{"compound": "ordered InP0.5As0.5 (11-20)", "space_group": "R-3m, rhombohedral", "system": "film thickness 7.8 Å", "method": "r2SCAN", "density of electronic states g(E) within roughly 0.2 eV on either side of the Fermi level [states/eV per atom]": 0.357}
{"compound": "ordered Hf0.5Ti0.5Si (010)", "space_group": "Pmc2_1, orthorhombic", "system": "film thickness 5.1 Å", "method": "RPBE", "remark": "doubtful: it includes the strain energy of another functional's geometry", "surface energy σ [J m-2]": 2.25}